Calculated properties

the gas-phase dissociation B(NMe2)2⁺ → B(NMe2)⁺ + NMe2 was studied in ωB97M-V//ωB97X-D3(BJ) (remark: not checked against measurements), where its 0 K dissociation energy equals 6.77 eV.
SiGe (F-43m) at a substitutional In doping level of 3.7×10²⁰ cm⁻³ (Si-site dopant fraction x = 1.56%) (ordered alloy, periodically repeated neutral dopants, lattice constants fixed at the undoped r2SCAN values, no SOC) was studied in DFT (r2SCAN) (remark: not checked against measurements), where its number of free holes per dopant atom equals 1.
Within HSE06 on r2SCAN+rVV10 geometries, tetragonal (P42/nmc) ZrO2 with C on 6.25% of the cation sites (stress-free, one quasi-random Zr30C2O64 cell) (remark: the same calculation in r2SCAN+rVV10 missed its lab check; the tetragonal cell is distorted, and is tetragonal only on average) is found to have a ΔE relative to the polar Pca2_1 phase of 9.7 meV per formula unit.
Within r2SCAN+rVV10, Mg (single atom) / free-standing pristine 1L GaSe (adsorbed state, 64-atom supercell of the sheet) is found to have a highest occupied level relative to vacuum on the atom side of -4.67 eV and an ε_LUMO relative to E_vac on the atom's side of -3.41 eV.